Calculated properties

GaSeBr (Pca21) by DFT-r2SCAN → CBM effective mass 0.37 m₀
Zn2SiO4-II by DFT-r2SCAN → CBM effective mass 0.36 m₀
CsAu (Fm-3m) by DFT-r2SCAN → CBM effective mass 0.39 m₀
Ac2ZnO4 (I4/mmm) by DFT-r2SCAN → CBM effective mass 0.50 m₀
GaGeP (P3m1) by DFT-r2SCAN → CBM effective mass 0.19 m₀
ordered Ba0.5Ca0.5O (R-3m) by DFT-r2SCAN → CBM effective mass 0.55 m₀
As2Te3 (P-3m1) by DFT-r2SCAN → CBM effective mass 0.10 m₀ [lab value: As2Te3 (C2/m): electron mass 0.36 m_e (300 K)]
Hg3InSe4Br (P1) by r²SCAN+rVV10 → CBM effective mass 0.15 m₀
TiSb12O20 (I23) by DFT-r2SCAN → CBM effective mass 1.01 m₀
BiCl (C2/m) by r²SCAN+rVV10 → CBM effective mass 0.28 m₀
GaAlSnO5 (C2/m) by DFT-r2SCAN → CBM effective mass 0.37 m₀
Sr3HgTa2O9 (P-3m1) by DFT-r2SCAN → CBM effective mass 0.70 m₀
RbICl2 (P21/c) by r²SCAN+rVV10 → CBM effective mass 1.77 m₀
CaAuAsO4 (Cmcm) by DFT-r2SCAN → CBM effective mass 0.45 m₀
rocksaline MgWN2 by r²SCAN+rVV10 → CBM effective mass 0.52 m₀
BiAlBr6 (P-1) by r²SCAN+rVV10 → CBM effective mass 0.95 m₀